First-principles data

rev-vdW-DF2 predicts that Ti(N(CH3)2)2Cl2 adsorbed on Si-terminated C49-TiSi2(021) (axes a < c < b) (remark: some starts fell apart, so it may be short-lived) has a shortest Ti-Si distance (adsorbate Ti, surface Si) of 2.65 Å, a shortest Ti_ads–Ti_surf distance of 2.95 Å, a shortest N-Si distance (adsorbate N, surface Si) of 1.89 Å, a shortest Cl-Si distance (adsorbate Cl, surface Si) of 2.45 Å, a shortest Cl-Ti distance (adsorbate Cl, surface Ti) of 2.72 Å and a r(Ti–N) within the adsorbate of 2.10 Å.